PBEsol predicts that Zn₂MoO₄(SeO₃) (P2₁) has an a-axis length of 5.131 Å, a length of lattice vector b of 8.367 Å, a length of lattice vector c of 7.216 Å and a lattice parameter β of 99.45 °.